Q: What does an estimate of the light of Eu²⁺ (r2SCAN+U ΔSCF and a learned potential's force constants for a structure that it relaxed and DFT didn't) give for Ba3(BO3)P (P6_3/mmc, hexagonal)?
A: The predicted Stokes shift ΔS for Eu²⁺ is 0.32 eV and the estimated Eu²⁺ emission bandwidth at room temperature is 231 meV.

Task: estimate the an estimate of Eu²⁺'s light (r2SCAN+U ΔSCF and a learned potential's force constants) result for SrAlSiN3 (Cc, monoclinic).
Answer: predicted Stokes shift ΔS for Eu²⁺ 0.34 eV and estimated Eu²⁺ emission bandwidth at room temperature 235 meV